Computed values

With r2SCAN+rVV10 shifted to the HSE06 gap, we obtain for CePr2Rb3S6 in C2/m (remark: 4f levels left out) a direct absorption onset at α = 1 μm⁻¹ of 3.14 eV, a computed blueshift of the absorption onset from the bandgap of 0.26 eV, a direct absorption onset at α = 10 μm⁻¹ of 5.26 eV, an absorption coefficient at 589 nm from direct transitions of 0.00 per μm and an ideal solar cell efficiency η (thickness L = 0.5 μm, direct absorption) of 2.9 %. Calculations on C14H15ClN2 in P2_1 with r2SCAN+rVV10 shifted to the HSE06 gap yield a direct absorption onset at α = 1 μm⁻¹ of 4.37 eV, a computed blueshift of the absorption onset from the bandgap of 0.06 eV, a direct absorption onset at α = 10 μm⁻¹ of 4.41 eV, an absorption coefficient at 589 nm from direct transitions of 0.00 per μm and an ideal solar cell efficiency η (thickness L = 0.5 μm, direct absorption) of 0.0 %. With r2SCAN shifted to the HSE06 gap, we obtain for F3NNd2 in C2/m (remark: 4f levels left out) a direct absorption onset at α = 1 μm⁻¹ of 4.69 eV, a computed blueshift of the absorption onset from the bandgap of 0.65 eV, a direct absorption onset at α = 10 μm⁻¹ of 4.96 eV, an absorption coefficient at 589 nm from direct transitions of 0.00 per μm and an ideal solar cell efficiency η (thickness L = 0.5 μm, direct absorption) of 0.0 %. Calculations on CeCl5K in C2/c with r2SCAN+rVV10 shifted to the HSE06 gap yield a direct absorption onset at α = 1 μm⁻¹ of 2.96 eV, a computed blueshift of the absorption onset from the bandgap of 0.07 eV, a direct absorption onset at α = 10 μm⁻¹ of 3.22 eV, an absorption coefficient at 589 nm from direct transitions of 0.00 per μm and an ideal solar cell efficiency η (thickness L = 0.5 μm, direct absorption) of 5.0 %.